orthorhombic Ta$_8$C$_3$N$_5$ [Pmm2] (ordered, space group Pmm2, 42% unlike pairs) was studied in MACE-MPA-0 (machine-learned potential), where its energy measured from that of the Pmmm ordering with an unlike-pair fraction of 58% equals 1.045 meV/atom.